{"compound": "monoclinic Mo₈O₂₃", "space_group": "P2/c, monoclinic", "method": "r2SCAN+U", "energy above the ground-state hull [meV/atom]": 0.0, "calculated density [g cm⁻³]": 4.24}